Within rev-vdW-DF2//r²SCAN+rVV10, the reaction GeH4(g) → GeH3* + H* (dissociative adsorption) at two neighbouring rebonded atoms at a step's foot (bare Si and bare Si) on otherwise H-saturated Si(001)(2×1) containing rebonded SB steps (4.73 nm² simulation cell) (remark: not checked against measurements) is found to have an adsorption energy before reaction (negative if bound) of -0.37 eV and a reaction energy (from the separated reactants to the product, at the best site found) of -2.60 eV.